First-principles data

| crystal | system | functional | remark | shortest Mg-Cu distance [Å] | Bader charge of the Mg solute [e] | expansion normal to the boundary, relative to the clean one [Å] |
|---|---|---|---|---|---|---|
| Σ7 (111) twist GB in fcc Cu containing Mg | on Cu sites, solute coverage 2.58 atoms/nm² | DFT (r2SCAN) | the solute changed the boundary's structure | 2.40 | 1.59 | 0.07 |